| compound | space group | case | functional | remark | result |
|---|---|---|---|---|---|
| Cs2OsCl5Br | I4mm | substitutional S impurity at the Br site (S_Br), 1 in 4 | DFT (r2SCAN) | doubtful: the cells may differ in a second way, such as a distortion that only some of them made, so their differences needn't come from the stated change | density of states within about 0.4 eV of the Fermi energy 0.267 states/eV per atom; spin polarization around the Fermi energy -95.50 % |
| MgY4In3 | I4/mmm | (100)-oriented surface, 10.5 Å film | DFT (r2SCAN) | - | mean nearest-neighbour distance 3.223 Å; slab thickness between the outermost nuclei 8.250 Å; separation of the closest pair of atoms 3.181 Å |